Simulation summary

When an O atom (bonded to 1 In and 2 Ga; 2.56 Å from the defect) at an O vacancy holding one H (charge +1; as H on metal; the missing O was bonded to 3 In and 1 Ga; nearest metals In at 2.2 Å, Ga at 2.3 Å, In at 2.3 Å, In at 2.7 Å and Ga at 3.6 Å) in a-InGaZnO4 is calculated with LAK on r2SCAN geometries (remark: such values missed their lab check; a learned potential made the glass), the quadrupole coupling C_Q of ¹⁷O is 4.89 MHz.